Calculations on ordered Ge₁.₅Si₁.₅C in Pmm2 (+3.6% equibiaxial strain in (001), other strain components zero) with GGA-PBEsol yield an average nearest-neighbor distance ⟨dNN⟩ of 2.153 angstrom, a shortest Ge–X distance (X in the first shell) of 2.149 angstrom and a longest Ge–X distance (X = first-shell neighbor) of 2.438 angstrom. Calculations on YAg₄In in F-43m (under biaxial strain of -1.5% in the (001) plane) with LDA yield a strain energy Es of 4.196 meV atom⁻¹ and an average of the two in-plane principal stresses (tension taken as positive) of -2.434 GPa.